First-principles data

With DFT-PBE, we obtain for C49 titanium disilicide (No. 63) (+2% uniaxial strain along [010]) a density of states within about 0.2 eV of the Fermi energy of 0.271 states/eV per atom, an energy relative to the unstrained structure of 2.758 meV/atom and a stress along the uniaxial loading direction (positive for tension) of 3.263 GPa.
Calculations on TaIrO4 (P21/c) with DFT-PBEsol yield an E$_{form}$ of -1.9 eV per atom.